AuSbTe₂ (space group #166) | r²SCAN+rVV10 | real part of the dielectric function at 633 nm: -41 | dielectric loss factor ε″ at 633 nm wavelength: 38
Zn6O(BO3)3(OH) (space group R3c) | r²SCAN+SOC | SOC-corrected r2SCAN band gap: 3.35 eV
Cu₄OF₅ (space group #13) | r²SCAN+U | electric field gradient V_zz at O: -2.31 ×10²¹ V/m² | electric field gradient asymmetry η at the oxygen nucleus: 0.17 | absolute value of the nuclear quadrupole coupling constant of oxygen: 1.43 MHz | highest zero-field quadrupole resonance frequency of the O nuclei: 0.427 MHz
Ba₂BiPuO₆ (space group #12) | r²SCAN+U | electric field gradient V_zz at Ba: -7.70 ×10²¹ V/m² | electric field gradient asymmetry η at the barium nucleus: 0.64 | absolute value of the nuclear quadrupole coupling constant of barium: 43.9 MHz | highest zero-field quadrupole resonance frequency of the Ba nuclei: 23.4 MHz | electric field gradient V_zz at Bi: -1.85 ×10²¹ V/m² | electric field gradient asymmetry η at the bismuth nucleus: 0.10
Cu₂ZnSiSeS₃ (space group #8) | r²SCAN+SOC | SOC-corrected r2SCAN band gap: 1.44 eV
Sc2ZrN3 (space group P-3m1) | DFT (r2SCAN) | G: 174 GPa | tensile modulus: 416 GPa | Poisson's coefficient ν: 0.20 | calculated density: 5.33 g cm⁻³ | B: 229 GPa | universal anisotropy factor A_U: 0.00
BaAcInS4 (space group P21/m) | r²SCAN+rVV10 | electric field gradient V_zz at Ba: -5.82 ×10²¹ V/m² | electric field gradient asymmetry η at the barium nucleus: 0.33 | absolute value of the nuclear quadrupole coupling constant of barium: 33.2 MHz | highest zero-field quadrupole resonance frequency of the Ba nuclei: 16.9 MHz | electric field gradient V_zz at In: -4.67 ×10²¹ V/m² | electric field gradient asymmetry η at the indium nucleus: 0.33
CaAg (space group Pnma) | DFT (r2SCAN) | 11 component of the elastic stiffness tensor in Voigt notation: 48.7 GPa | 12 component of the elastic stiffness tensor in Voigt notation: 33.2 GPa | 13 component of the elastic stiffness tensor in Voigt notation: 25.9 GPa | 22 component of the elastic stiffness tensor in Voigt notation: 61.5 GPa | 23 component of the elastic stiffness tensor in Voigt notation: 33.9 GPa | 33 component of the elastic stiffness tensor in Voigt notation: 58.5 GPa
Hf₂CoRu₅B₂ (space group #127) | DFT (r2SCAN) | magnetic moment per atom: 0.31 μB/atom
SrCa2Pd2 (space group P4/mbm) | DFT (r2SCAN) | formation energy from the elements: -0.53 eV atom⁻¹
V3NiP2 (space group Pm) | DFT (r2SCAN) | mean atomic volume: 12.0 Å3/atom
RbRa₂BiO₅ (space group #71) | DFT (r2SCAN) | effective mass of electrons along the crystallographic c axis: 0.48 mₑ | electron effective mass along a: 0.50 mₑ | electron m* (∥ b): 0.99 mₑ